{"formula": "TlH2AsO4", "sg": "Fdd2", "xc": "DFT (r2SCAN)", "V_zz at the Tl nucleus [×10²¹ V/m²]": 5.39, "Tl quadrupolar asymmetry parameter η_Q": 0.38, "V_zz at the H nucleus [×10²¹ V/m²]": 2.05, "H quadrupolar asymmetry parameter η_Q": 0.15, "magnitude of C_Q(H) [MHz]": 0.142, "highest-frequency H NQR line [MHz]": 0.112}
{"formula": "CaCo2SbN", "sg": "Cmcm", "xc": "DFT (r2SCAN)", "V_zz at the Ca nucleus [×10²¹ V/m²]": 1.84, "Ca quadrupolar asymmetry parameter η_Q": 0.97, "magnitude of C_Q(Ca) [MHz]": 1.81, "highest-frequency Ca NQR line [MHz]": 0.349, "V_zz at the Co nucleus [×10²¹ V/m²]": 5.93, "Co quadrupolar asymmetry parameter η_Q": 0.78}
{"formula": "CaMgIn", "sg": "P-62m", "xc": "DFT (r2SCAN)", "V_zz at the Ca nucleus [×10²¹ V/m²]": 0.81, "Ca quadrupolar asymmetry parameter η_Q": 0.71, "magnitude of C_Q(Ca) [MHz]": 0.800, "highest-frequency Ca NQR line [MHz]": 0.162, "V_zz at the Mg nucleus [×10²¹ V/m²]": 0.79, "Mg quadrupolar asymmetry parameter η_Q": 0.26}
{"formula": "Ba4GeAs4", "sg": "P4_2/nmc", "xc": "r²SCAN+rVV10", "V_zz at the Ba nucleus [×10²¹ V/m²]": -5.26, "Ba quadrupolar asymmetry parameter η_Q": 0.83, "magnitude of C_Q(Ba) [MHz]": 30.0, "highest-frequency Ba NQR line [MHz]": 16.6, "V_zz at the Ge nucleus [×10²¹ V/m²]": 0.178, "Ge quadrupolar asymmetry parameter η_Q": 0.00}
{"formula": "YAgGe2S6", "sg": "C2/c", "xc": "DFT (r2SCAN)", "V_zz at the Ag nucleus [×10²¹ V/m²]": -13.7, "Ag quadrupolar asymmetry parameter η_Q": 0.28, "V_zz at the Y nucleus [×10²¹ V/m²]": -1.61, "Y quadrupolar asymmetry parameter η_Q": 0.73, "V_zz at the Ge nucleus [×10²¹ V/m²]": -3.06, "Ge quadrupolar asymmetry parameter η_Q": 0.41}
{"formula": "CeIr2Si", "sg": "I4_1/amd", "xc": "DFT (r2SCAN)", "V_zz at the Si nucleus [×10²¹ V/m²]": -2.03, "Si quadrupolar asymmetry parameter η_Q": 0.11}
{"formula": "Fe3AuO", "sg": "Cmcm", "xc": "DFT (r2SCAN)", "V_zz at the O nucleus [×10²¹ V/m²]": 2.98, "O quadrupolar asymmetry parameter η_Q": 0.45, "magnitude of C_Q(O) [MHz]": 1.84, "highest-frequency O NQR line [MHz]": 0.533}
{"formula": "Rh4CuAl3", "sg": "Pmmm", "xc": "DFT (r2SCAN)", "V_zz at the Cu nucleus [×10²¹ V/m²]": 1.05, "Cu quadrupolar asymmetry parameter η_Q": 0.20, "magnitude of C_Q(Cu) [MHz]": 5.60, "highest-frequency Cu NQR line [MHz]": 2.82}
{"formula": "C18H28Br2O2", "sg": "P-1", "xc": "r²SCAN+rVV10", "V_zz at the O nucleus [×10²¹ V/m²]": 17.3, "O quadrupolar asymmetry parameter η_Q": 0.71, "magnitude of C_Q(O) [MHz]": 10.7, "highest-frequency O NQR line [MHz]": 2.96, "V_zz at the Br nucleus [×10²¹ V/m²]": 76.0, "Br quadrupolar asymmetry parameter η_Q": 0.13}
{"formula": "Ta3Fe7NiPt", "sg": "P3m1", "xc": "DFT (r2SCAN)", "V_zz at the Ni nucleus [×10²¹ V/m²]": -1.28, "Ni quadrupolar asymmetry parameter η_Q": 0.00, "magnitude of C_Q(Ni) [MHz]": 5.02, "highest-frequency Ni NQR line [MHz]": 2.51}
{"formula": "Rh2S3", "sg": "Pbcn", "xc": "DFT (r2SCAN)", "V_zz at the Rh nucleus [×10²¹ V/m²]": 2.05, "Rh quadrupolar asymmetry parameter η_Q": 0.83}
{"formula": "Sm2ReC2", "sg": "Pnma", "xc": "DFT (r2SCAN)", "V_zz at the Re nucleus [×10²¹ V/m²]": -42.6, "Re quadrupolar asymmetry parameter η_Q": 0.88, "magnitude of C_Q(Re) [MHz]": 1999, "highest-frequency Re NQR line [MHz]": 540}
{"formula": "C17H16BrNO3S", "sg": "P-1", "xc": "r²SCAN+rVV10", "V_zz at the N nucleus [×10²¹ V/m²]": -10.7, "N quadrupolar asymmetry parameter η_Q": 0.14, "magnitude of C_Q(N) [MHz]": 5.27, "highest-frequency N NQR line [MHz]": 4.14, "V_zz at the S nucleus [×10²¹ V/m²]": 5.98, "S quadrupolar asymmetry parameter η_Q": 0.17}
{"formula": "MnFe3Ni6", "sg": "P2_1/m", "xc": "DFT (r2SCAN)", "V_zz at the Mn nucleus [×10²¹ V/m²]": 0.22, "Mn quadrupolar asymmetry parameter η_Q": 0.21, "magnitude of C_Q(Mn) [MHz]": 1.72, "highest-frequency Mn NQR line [MHz]": 0.511}
{"formula": "Fe2MnSn", "sg": "I4mm", "xc": "DFT (r2SCAN)", "V_zz at the Sn nucleus [×10²¹ V/m²]": 3.58, "Sn quadrupolar asymmetry parameter η_Q": 0.00}
{"formula": "Ba2MnCl6", "sg": "P2_1/c", "xc": "r²SCAN+U+rVV10", "V_zz at the Ba nucleus [×10²¹ V/m²]": 3.73, "Ba quadrupolar asymmetry parameter η_Q": 0.83, "magnitude of C_Q(Ba) [MHz]": 21.3, "highest-frequency Ba NQR line [MHz]": 11.8, "V_zz at the Mn nucleus [×10²¹ V/m²]": 2.28, "Mn quadrupolar asymmetry parameter η_Q": 0.78}